{"compound": "a-InGaZnO4 with interstitial H", "system": "168-atom sample no. 6, Fermi level at the conduction band minimum, against ½H2", "method": "DD-PBE0", "remark": "a learned potential made the glass; not checked against measurements", "site-minimum formation energy, charge +1 [eV]": -0.64, "most-stable-site formation energy (charge -1, only hydridic H counted at -1) [eV]": 0.47, "energy of formation at the most favourable site as a hydroxyl group with two neighbouring trapped electrons (charge -1) [eV]": 0.15}